- KScHf2O6 (Amm2): PBE (remark: doubtful) electron effective mass 2.11 electron masses
- AlInCu2O4 (P2/m), -0.8% equibiaxial strain in (001): PBEsol+U electron effective mass 0.46 electron masses
- Al4InSb5 (R3m): PBE electron effective mass 0.05 electron masses
- smithsonite (ZnCO3) (R-3c), at 10 GPa: r2SCAN electron effective mass 0.75 electron masses
- antifluorite potassium selenide, +3% equibiaxial strain in (001): LDA electron effective mass 0.30 electron masses
- GaInY2O6 (P-6m2): PBE electron effective mass 0.38 electron masses
- Ga2Al2P3As (Pm), under uniaxial strain of -1.6% in the [100] direction: LDA electron effective mass 0.29 electron masses
- In2TeSe (Cm), under uniaxial strain of -2.4% in the [100] direction: PBE+D3(BJ) electron effective mass 0.07 electron masses
- Cd2I3Cl (R-3m): PBE+D3(BJ) electron effective mass 0.45 electron masses
- NiO (R-3m), +1.2% uniaxial strain along [0001]: revPBE (remark: doubtful: the k-points may have missed a band edge, or a crossing of bands) electron effective mass 1.00 electron masses
- silica (P6422), -2.4% equibiaxial strain in (0001): PBE electron effective mass 0.53 electron masses; vs lab value: SiO2 (amorphous): electron mass = 0.5 m_e (film, tunnelling effective mass, thermally grown thin oxide, Fowler-Nordheim tunnelling)
- HfSSe, two-dimensional structure: PBE electron effective mass 0.34 electron masses